clean Cu(111), reaction [C4H9S]* + RuCpEt(CO)2 → Et* + [C4H9S]Ru(C5H5)(CO)2 (RuCpEt(CO)2 = dicarbonyl(cyclopentadienyl)(ethyl)ruthenium) at a full inhibitor layer of butanethiol (bound by BuSH → C4H9S* + ½ H2; 6.1 per nm²), surface cell area 1.48 nm², p = 10 Pa
functional: transition-state theory on rev-vdW-DF2//r2SCAN+rVV10
remark: not checked against measurements; a surface atom is drawn up, over an unknown barrier; an inhibitor lifts off the surface, over an unknown barrier; from a constrained structure, not a true saddle; the final products' energy is unknown; with estimated vibrations
log10 of the net rate per site in s⁻¹, ignoring competing reactions (150 °C): -57.0
log10 of the net rate per site in s⁻¹, ignoring competing reactions (250 °C): -46.5
log10 of the net rate per site in s⁻¹, ignoring competing reactions (350 °C): -39.3

clean, unfunctionalized surface of amorphous HfO<sub>2</sub>, reaction MoF6 → MoF5* + F*, cell footprint 1.19 nm²
functional: optB88-vdW//r2SCAN+rVV10
remark: not checked against measurements; one patch of a glass that a learned potential made
reaction energy (from the separated reactants to the adsorbed products, with the surface annealed): -3.18 eV